## B2 Ba1 O6 Si1 (R-3)
r2SCAN+rVV10 results
magnetic moment per atom: 0.00 μB/atom

## AgInZrF8 (C2/c)
HSE06 results
magnetic moment per atom: 0.00 μB/atom

## Pt1 Sr2 (Pnma)
r2SCAN results
magnetic moment per atom: 0.00 μB/atom

## B11 TiAg (P4/nmm)
r2SCAN results
magnetic moment per atom: 0.00 μB/atom

## Ga1 N3 Zr4 (P63/mmc)
r2SCAN results
magnetic moment per atom: 0.00 μB/atom

## L12 YPt3 (Pm-3m)
r2SCAN results
magnetic moment per atom: 0.00 μB/atom

## calcium metavanadate (CaV2O6) (Pbcn)
r2SCAN results
magnetic moment per atom: 0.00 μB/atom

## HgGeF6 (R-3)
r2SCAN+rVV10 results
magnetic moment per atom: 0.00 μB/atom

## manganese metagermanate (MnGeO3) (Pbca)
r2SCAN+U results
magnetic moment per atom: 0.00 μB/atom

## As1 Co4 Ge3 (Pm)
r2SCAN results
magnetic moment per atom: 0.00 μB/atom

## Ca1 O4 Re1 (P21/c)
r2SCAN results
magnetic moment per atom: 0.00 μB/atom

## Al1 Fe1 Mn2 (Imm2)
r2SCAN results
magnetic moment per atom: 0.00 μB/atom

## S1 Ti3 (Cmcm)
r2SCAN results
magnetic moment per atom: 0.00 μB/atom

## As4 V1 W1 (C2/m)
r2SCAN results
remark: the magnetic order is undecided
magnetic moment per atom: 0.12 μB/atom

## Hf3WMo(PO4)6 (R3)
r2SCANh results
magnetic moment per atom: 0.00 μB/atom

## Cd28 Li3 Se32 V1 (P-42m)
r2SCAN results
magnetic moment per atom: 0.00 μB/atom

## Ba1 Ge3 Sr1 (Cmcm)
r2SCAN results
magnetic moment per atom: 0.00 μB/atom

## Cd2 Cl1 H1 O1 S1 (R-3m)
HSE06+D3 results
magnetic moment per atom: 0.00 μB/atom

## Al1 Sc3 Se2 Te4 (I41/amd)
r2SCAN+rVV10 results
magnetic moment per atom: 0.00 μB/atom

## Na3 S2 Se1 (P-62m)
r2SCAN+rVV10 results
magnetic moment per atom: 0.00 μB/atom

## As2 Mg1 O6 (Pbcn)
HSE06 results
magnetic moment per atom: 0.00 μB/atom

## Ca11 Li2 Mg21 O36 Pd2 (Cm)
PBE0 results
remark: the magnetic order is undecided
magnetic moment per atom: 0.00 μB/atom

## Ti2Ga2N (P-3m1)
r2SCAN results
magnetic moment per atom: 0.00 μB/atom

## tungstia (WO3) (P6/m)
PBEsol results
magnetic moment per atom: 0.00 μB/atom